First-principles data

formula, space group, case, method, remark, result
Ca-Si co-doped wurtzite AlN with 16.7% Ca and 16.7% Si on the cation sites, -, "(0001) film at -2% biaxial strain, one quasi-random Al32Ca8Si8N48 cell, single domain", LDA, not checked against measurements, elastic constant C11 330 GPa; elastic constant C12 152 GPa; elastic constant C13 112 GPa; elastic constant C33 329 GPa; elastic constant C44 80 GPa
DB_As (back bonds to two Ga) near the interface between Al₂O₃ and (001)-oriented GaAs with As termination, -, "0.7 Å into the GaAs from interface 1, the upper As-terminated (001) face of GaAs against Al2O3, total charge +1, reaction: As-H + H on an anion → bare As + H2", HISS, one path at one site in one model; the bonds that change differ from those named; not checked against measurements, "energy of the reaction's starting state measured from an isolated uncharged dangling bond, H₂ in vacuum and a hole at the GaAs valence-band top 0.80 eV; energy of the transition state measured from the separated neutral dangling bond, H₂ gas molecule and hole at the top of the GaAs valence band 1.13 eV; energy of the final configuration relative to an isolated uncharged dangling bond, H₂ in vacuum and a hole at the valence-band maximum of GaAs -1.12 eV"
gas-phase dissociative electron attachment e⁻ + InCl2(dmp) → InCl(dmp) + Cl⁻, -, dmp: 3-dimethylaminopropyl, PBE0-D3(BJ)//ωB97X-D3(BJ), not checked against measurements, thermodynamic energy threshold E_thr at 0 K 0.64 eV
a-InGaZnO₄:H_i, -, -, HSE, a learned potential made the glass; not checked against measurements; only 19 of 64 sites gave a value; in r2SCAN it would probably ionise first at some sites; a larger cell would probably lower r2SCAN's barrier at most sites, "std. dev. over sites of the lowest single-hop barrier, H from metal to hydroxyl, charge -1 0.39 eV"
reaction Mo((CH3)3CN)2(N(CH3)2)2* → Mo((CH3)3CN)2(CH3NCH2)(N(CH3)2)* + H* on Mo(110) precovered with 2.3 (CH3)3CN per nm², -, 1.75 nm² cell, rev-vdW-DF2, this method missed its lab check on clean surfaces' barriers, "activation barrier relative to the adsorbed reactant 0.39 eV; saddle-point energy with respect to the gaseous reactant -1.24 eV; ΔEa,app (covered − clean), with gas-phase reference states 3.03 eV"
bare Ru(0001), -, "reaction [C4H10O3P]H* + Ru(EtCp)(dmpd) → [C4H10O3P]Ru(EtCp)* + Hdmpd (Ru(EtCp)(dmpd) = (2,4-dimethylpentadienyl)(ethylcyclopentadienyl)ruthenium) at a full inhibitor layer of butylphosphonic acid (bound by BuPO3H2 → PC4H10O3* + ½ H2; 5.7 per nm²), 1.57 nm² cell, gas at 10 Pa", transition-state theory on optB88-vdW//r2SCAN+rVV10, "not checked against measurements; from a constrained structure, not a true saddle; the reference layer relaxed to a lower form; with estimated vibrations", Arrhenius activation energy for reaction from the adsorbed state (250 °C) 6.97 eV; log10 of the rate constant from the adsorbed state in s⁻¹ at 250 °C -53.1; log10 of the reaction probability at 250 °C -65.5
beta-Ga2O3, C2/m, "Li on Ga's site, on the 4i site with 4 O neighbours at a mean 1.85 Å", r²SCAN, the spin is unsure, unpaired electron count at charge 0 2
reaction Cu(CF3C(O)CC(CF3)O)(vtms)* → Cu(vtms)* + CF3C(O)CC(CF3)O* on Al-terminated θ-CuAl2(001), -, "vtms: vinyltrimethylsilane, SiC5H12", RPBE//rev-vdW-DF2, -, activation barrier relative to the adsorbed reactant 0.69 eV
hydroxylated (1̄11) face of monoclinic-phase HfO₂ bearing 2.3 terminal and 2.3 bridging OH groups per square nanometer, -, "surface O atom (bonded to 2 H and Hf; donating 2 H bonds to O; 0.1 Å above the adsorbate-free surface's top heavy atom) beside reacted acetylacetone (enol) (split into C5H7O2 (on Hf) and H (on O)), coverage 0.76 per nm²", r2SCAN on r2SCAN+rVV10 geometries, other products may be lower, "Bader atomic charge q(O) in the electronic ground state -1.34 e; Bader charge on core-ionised O, counting the hole's positive charge -0.87 e"
an isolated pair of neutral Tc and Pb atoms, -, "lowest electronic state found, relative to the separate atoms", scalar-relativistic PBE0, "not checked against measurements; lacks spin-orbit coupling, which matters here", pair potential V(r) at r = 1.1 Å 191.2 eV; pair potential V(r) at r = 1.2 Å 126.3 eV; pair potential V(r) at r = 1.3 Å 83.92 eV; pair potential V(r) at r = 1.4 Å 55.88 eV; pair potential V(r) at r = 1.5 Å 37.22 eV; pair potential V(r) at r = 1.6 Å 24.28 eV
a-In–Ga–Zn–O with cation ratio In:Ga:Zn = 3:1:1, -, "In atom (bonded to 5 O; 3.15 Å from the defect) at an O vacancy holding two H (charge 0; as two H on metals; the missing O was bonded to 3 In and 1 Ga; nearest metals Ga at 1.8 Å, In at 2.3 Å, In at 2.7 Å, In at 2.7 Å and In at 3.4 Å)", LAK on r2SCAN geometries, "such values missed their lab check, which had only other elements; a learned potential made the glass", C_Q (e²qQ/h) of ¹¹⁵In -187 MHz
OH-terminated amorphous SiO₂ (4.1 OH nm⁻²), -, "H2O adsorbed on a full inhibitor layer of benzotriazole (bound by benzotriazole + OH* → C6H4N3* + H2O; 2.1 per nm²), 1.45 nm² cell, gas at 10 Pa", transition-state theory on HSE06-D3(BJ)//r2SCAN+rVV10, r2SCAN+rVV10 missed its lab check on layers' densities and losses; one patch of a glass that a learned potential made; the slab has a lower form, "log10 of the fractional coverage of physisorbed or chemisorbed intact molecules in equilibrium with the gas at 250 °C, not counting reactions -6.8"
"HCOOH adsorbed on 4H-SiC(0001), with one OH on each top Si atom", -, "coverage 1.02 per nm², intact", ωB97M-V//r2SCAN+rVV10, not checked against measurements; an idealized termination, binding energy to the surface (negative if bound) -0.58 eV
CuO(hfac) adsorbed on Cu(111), -, hfac: hexafluoroacetylacetonate, rev-vdW-DF2, -, net Bader charge of the adsorbate -1.03 e; Δφ on adsorption at 1.41 nm² per adsorbate 0.32 eV; highest harmonic wavenumber of the adsorbate 3136 cm⁻¹
gaseous OsO, -, -, PBE0-D3(BJ), spin-orbit coupling is treated only roughly; a ground state's spin is unsure, central-atom-to-ligand Os-O distance 1.702 Å; IAO net atomic charge on the central osmium atom 0.65 e; Q_Bader of the central Os 0.76 e
Ge, -, "interstitial F atom next to an interstitial O atom, in its lowest form at each charge", HSE, -, "relaxation volume (charge state -1, electron reservoir at the VBM) 16.8 Å^3; relaxation volume in charge state -1 with the Fermi level at the conduction band minimum 8.6 Å^3; (dE_f/dε_∥)_min over orientations, (001) biaxial strain, tension positive, q = -1, EF = E_VBM -106 meV/%; upper bound over defect orientations of the formation energy change per unit tensile biaxial strain in the (001) plane, charge -1, Fermi level at VBM -95 meV/%; lowest slope of formation energy vs. tensile strain among defect orientations, uniaxial stress along [110], charge -1, Fermi level at the valence band maximum -89 meV/%; formation energy change per unit tensile strain under [110] uniaxial stress, highest value over orientations, q = -1, EF at the valence band maximum -4 meV/%"
a-In–Ga–Zn–O with cation ratio In:Ga:Zn = 3:1:2, -, "Ga atom (bonded to 4 O; 2.89 Å from the defect) at interstitial H (charge -1; as H on metal; nearest metals Zn at 1.7 Å, In at 2.0 Å, Ga at 2.9 Å, Zn at 2.9 Å and Zn at 3.2 Å)", LAK on r2SCAN geometries, "such values missed their lab check; a learned potential made the glass; usually not the lowest form at this charge; the sign means little, as η is near 1", C_Q (e²qQ/h) of ⁷¹Ga -9.1 MHz
a-In–Ga–Zn–O with cation ratio In:Ga:Zn = 1:2:1, -, "O atom (bonded to 1 In and 2 Ga; to 1 In, 2 Ga and 1 Zn without the defect; 2.62 Å from the defect) at an O vacancy (charge +2; the missing O was bonded to 2 In and 1 Ga; nearest metals In at 2.4 Å, Ga at 2.6 Å, Ga at 2.8 Å, In at 3.0 Å and Ga at 3.2 Å)", r²SCAN, such values missed their lab check; a learned potential made the glass, oxygen-17 quadrupolar coupling C_Q 4.38 MHz; quadrupolar asymmetry 0.75
single interstitial Ru atom in a-HfO₂, -, "charge -1, Fermi level at mid-gap, mean over cells' lowest sites", r2SCAN+rVV10 on r2SCAN geometries, not checked against measurements; a learned potential made the glass; the glass settled further in some cells, solution energy with bulk ruthenium as the reference state 4.31 eV; insertion energy relative to an isolated Ru atom -2.36 eV
H interstitial defect near the Al₂O₃–GaN(0001) interface, -, "0.8 Å into the GaN from interface 2, the N face, (000-1), of GaN against Al2O3, bonded to 1 N at charge +1, bonded to 3 Al at charge -1", HSE, one site in one model; shallow levels aren't counted; its depth differs with its charge, equilibrium trap charge state with the Fermi level at Ev of GaN 1 e; stable charge state for the Fermi level at the GaN conduction band minimum -1 e
clean RuAl(110) surface, -, "etch step SF6(g) → F (on 1 Al) + SF5 (on 2 Ru), where the SF5 is held only through its F, with no bond from its S to the surface (SF6 breaking its S-F bond), 1.00 nm² cell", rev-vdW-DF2//r2SCAN+rVV10, not checked against measurements; its electronic state is in doubt; r2SCAN+rVV10's magnetism here may be an artefact, E_ads of the reactant prior to reaction (more negative = stronger binding) -0.20 eV; energy of the product relative to the separated reactants -3.14 eV
"polar orthorhombic (Pca21) HfO2 with Al on 6.25% of the cation sites and compensating vacancies on 1.56% of the O sites, with the dopants filling adjacent cation planes in turn, normal to the polar phase's c axis", -, "stress-free, Hf30Al2O63 cell, uniform polarization reversal with the polar and spacer layers swapping roles", GGA-PBEsol, the same calculation in r2SCAN+rVV10 missed its lab check; another path to the same state is lower; real films switch at far lower fields, "homogeneous-switching coercive field from the path's steepest slope, forward 13.7 MV/cm; intrinsic coercive field from the maximum slope of the switching path, backward 10.3 MV/cm"
the reaction (Cp)* → cyclo[CCHCHCHCH]* + H* on Si-terminated tetragonal MoSi2(112), -, -, harmonic transition-state theory on RPBE//rev-vdW-DF2, -, log10 of the backward rate constant in site⁻¹ s⁻¹ at 300 °C and unit coverages 1.8
orthorhombic Pca2_1 ZrO₂:Y (6.25% of cation sites) with compensating vacancies on 1.56% and additional uncompensated vacancies on 1.56% of the O sites, -, "stress-free, one quasi-random Zr30Y2O62 cell, uniform polarization reversal through the tetragonal structure", HSE06 on r2SCAN+rVV10 geometries, not checked against measurements, ΔEsw (switching barrier) 36.5 meV per formula unit
hydrogenated amorphous carbon with 36 atomic percent hydrogen (simulated as C₉₆H₅₄), -, "one H2O molecule, at one cell's lowest site, centred 2.35 Å from the nearest atom of the undisturbed glass, closest contact H to H 1.95 Å, at rest", r2SCAN+rVV10, "the glass is a bond-switching model; for the intact gas, which may also react with the glass", 7th highest harmonic frequency of the guest (host atoms fixed) 150 cm⁻¹
gaseous Zr(HCOO)Cl3, -, -, ωB97X-D3(BJ), -, total dipole moment 3.12 D
V_O in amorphous In-Zn-O (In:Zn = 1:3 at. ratio), -, 153-atom sample no. 4, DD-PBE0 + transition-state theory with r2SCAN prefactors, a learned potential made the glass; not checked against measurements, "defect diffusivity at 100 °C in charge state +2, as log10(D in cm²/s) -18.1; defect diffusivity at 200 °C in charge state +2, as log10(D in cm²/s) -14.9; defect diffusivity at 300 °C in charge state +2, as log10(D in cm²/s) -12.8; defect diffusivity at 400 °C in charge state +2, as log10(D in cm²/s) -11.4"
reaction MoH2(Cp)* → MoH(Cp)* + H* on Mo/N-terminated β-Mo2N(001), -, -, harmonic transition-state theory on rev-vdW-DF2, this method missed its lab check on barriers, "200 °C forward rate constant, log10(k/s⁻¹) 9.3; 300 °C forward rate constant, log10(k/s⁻¹) 10.0; 400 °C forward rate constant, log10(k/s⁻¹) 10.5; log10 of the backward rate constant in site⁻¹ s⁻¹ at 300 °C and unit coverages 10.7"
beta-Si3N4, P63/m, "Os on Si's site, net spin 1 μB at charge -3 and 2 μB at charge -4", HSE, "one charge is never the lowest (negative U); the spin is unsure; an unsure charge correction; such barriers missed their lab check, and real ones can be far lower", "classical activation energy for electron capture at charge -3, from the CC diagram 0.00 eV; Marcus activation energy for electron capture by the defect in charge state -3 0.00 eV"
adsorbate-free Si(001)-(2×1), -, "reaction AsH3(g) → AsH2* + H* (dissociative adsorption; AsH2 goes to the Ga atom and H to the Si atom) at the two atoms of one dimer (bare Si and bare Ga), 2.36 nm² cell", rev-vdW-DF2//r2SCAN+rVV10, not checked against measurements; the adsorbed state is at another site, "adsorption energy before reaction, E(adsorbed) − E(separated) -0.77 eV"
clean GaAs(001)-β2(2×4), -, "reaction H2S(g) → SH* + H* (dissociative adsorption; SH goes to the Ga atom and H to the As atom) at a threefold atom at the trench's edge and the dimer atom that it bears (bare Ga and bare As), 2.55 nm² cell", rev-vdW-DF2//r2SCAN+rVV10, r2SCAN+rVV10 missed its lab check on barriers, energy barrier measured from the adsorbed state 0.73 eV; transition state energy with respect to the isolated reactants 0.07 eV; reverse barrier 0.91 eV
the Lu adatom on Al-terminated C15 Al2Lu(111), -, "ideal cut, lowest-energy termination", r2SCAN + transition-state theory with r2SCAN vibrations, this method missed its lab check on pure metals' adatoms; uses lower magnetic states in which it wasn't relaxed, "log10 D_defect (cm²/s) at 300 °C -17.8; log10 of the surface diffusion coefficient for mass transport times layer thickness, δD_s in cm³/s, at 100 °C for the stoichiometric crystal -41.3; log10 of the surface diffusion coefficient for mass transport times layer thickness, δD_s in cm³/s, at 300 °C for the stoichiometric crystal -30.4; log10 of the surface diffusion coefficient for mass transport times layer thickness, δD_s in cm³/s, at 400 °C for the stoichiometric crystal -27.3"